## Y2Pd6Sn (space group P-3m1)
r2SCAN+rVV10 results
modulus of elasticity in shear: 21 GPa
elastic modulus (E): 60 GPa

## NdCo2B2 (space group I4/mmm)
DFT (r2SCAN) results
modulus of elasticity in shear: 99 GPa
elastic modulus (E): 244 GPa

## Cu8Si (space group I4/mmm)
r2SCAN+rVV10 results
modulus of elasticity in shear: 56 GPa
elastic modulus (E): 151 GPa

## LiHf3As4 (space group P2/c)
DFT (r2SCAN) results
modulus of elasticity in shear: 65 GPa
elastic modulus (E): 160 GPa

## Hf3Cu4 (space group I4/mmm)
DFT (r2SCAN) results
modulus of elasticity in shear: 60 GPa
elastic modulus (E): 157 GPa

## TaPtTe5 (space group Cmcm)
r2SCAN+rVV10 results
modulus of elasticity in shear: 19 GPa
elastic modulus (E): 48 GPa

## scandium monosilicate (space group C2/c)
DFT (r2SCAN) results
modulus of elasticity in shear: 77 GPa
elastic modulus (E): 200 GPa

## Ba4BiAsO (space group I4mm)
r2SCAN+rVV10 results
modulus of elasticity in shear: 20 GPa
elastic modulus (E): 51 GPa

## LiSr8Mn15Sb16 (space group Cm)
r2SCAN+rVV10 results
modulus of elasticity in shear: 24 GPa
elastic modulus (E): 62 GPa

## LuTiTaO6 (space group P21/c)
DFT (r2SCAN) results
modulus of elasticity in shear: 98 GPa
elastic modulus (E): 251 GPa

## BiAsSe3 (space group R3m)
r2SCAN+D4 results
modulus of elasticity in shear: 18 GPa
elastic modulus (E): 45 GPa

## TbPd5Sn (space group P4/mmm)
DFT (r2SCAN) results
modulus of elasticity in shear: 48 GPa
elastic modulus (E): 129 GPa

## Th4Ni2InGe4 (space group C2/m)
DFT (r2SCAN) results
modulus of elasticity in shear: 34 GPa
elastic modulus (E): 91 GPa

## LiMgZr (space group P4/nmm)
DFT (r2SCAN) results
modulus of elasticity in shear: 23 GPa
elastic modulus (E): 56 GPa

## LiTl2Er2W4O16 (space group P1)
r2SCAN+U results
modulus of elasticity in shear: 52 GPa
elastic modulus (E): 134 GPa

## ZrCd7Sn8Sb8As8 (space group P1)
r2SCAN+rVV10 results
modulus of elasticity in shear: 20 GPa
elastic modulus (E): 52 GPa